Simulation summary

Compound	Space group	Functional	Result
CoFeVO5	Cmc21	r²SCAN+U	ρ 3.99 g cm⁻³; E_compound − E_competing phases 38 meV/atom
Be2Sb2O7	P-1	DFT (PBEsol)	ρ 5.45 g cm⁻³; E_compound − E_competing phases -22 meV/atom
Sr2YAlO5	P4/mmm	r2SCAN meta-GGA	ρ 5.20 g cm⁻³; E_compound − E_competing phases 78 meV/atom; cohesive energy Ec 6.14 eV atom⁻¹
MoPt3P5	Pca21	r²SCAN+rVV10	ρ 9.94 g cm⁻³; E_compound − E_competing phases 128 meV/atom; DOS(EF) 0.18 per eV per atom
LiAlV2S6	C2	r²SCAN+rVV10	ρ 2.68 g cm⁻³; E_compound − E_competing phases 390 meV/atom; cohesive energy Ec 4.21 eV atom⁻¹
Sc2MgGeP4	Pm	r²SCAN+rVV10	ρ 3.23 g cm⁻³; E_compound − E_competing phases 59 meV/atom; cohesive energy Ec 4.56 eV atom⁻¹; DOS(EF) 0.05 per eV per atom
Sn2C	I41/amd	r2SCAN meta-GGA	ρ 6.35 g cm⁻³; E_compound − E_competing phases 867 meV/atom; cohesive energy Ec 3.84 eV atom⁻¹; DOS(EF) 0.29 per eV per atom
HfSbPS6	P-1	r²SCAN+rVV10	ρ 4.02 g cm⁻³; E_compound − E_competing phases 48 meV/atom; cohesive energy Ec 4.26 eV atom⁻¹
FeAl3N4	P3m1	r2SCAN meta-GGA	ρ 3.76 g cm⁻³; E_compound − E_competing phases 34 meV/atom; cohesive energy Ec 5.55 eV atom⁻¹
PdTiS2	P-1	r²SCAN+rVV10	ρ 5.23 g cm⁻³; E_compound − E_competing phases 52 meV/atom; cohesive energy Ec 5.00 eV atom⁻¹; DOS(EF) 0.46 per eV per atom
GaNbO2	P63/mmc	r2SCAN meta-GGA	ρ 6.64 g cm⁻³; E_compound − E_competing phases 77 meV/atom; cohesive energy Ec 5.76 eV atom⁻¹; DOS(EF) 0.12 per eV per atom
Mn3SiO8	Immm	r²SCAN+U	ρ 5.00 g cm⁻³; E_compound − E_competing phases 44 meV/atom
InRuO3	P6322	r2SCAN meta-GGA	ρ 7.30 g cm⁻³; E_compound − E_competing phases 188 meV/atom; cohesive energy Ec 4.72 eV atom⁻¹; DOS(EF) 0.40 per eV per atom
InGa5N4	P-4m2	r2SCAN meta-GGA	ρ 6.38 g cm⁻³; E_compound − E_competing phases 175 meV/atom; cohesive energy Ec 3.92 eV atom⁻¹; DOS(EF) 0.15 per eV per atom
CuInSn2SiN4	R3m	r²SCAN+rVV10	ρ 5.67 g cm⁻³; E_compound − E_competing phases 340 meV/atom; cohesive energy Ec 4.24 eV atom⁻¹; DOS(EF) 0.20 per eV per atom
Ni3PdSb3	P21/m	r²SCAN+rVV10	ρ 9.06 g cm⁻³; E_compound − E_competing phases 97 meV/atom; cohesive energy Ec 4.14 eV atom⁻¹; DOS(EF) 0.45 per eV per atom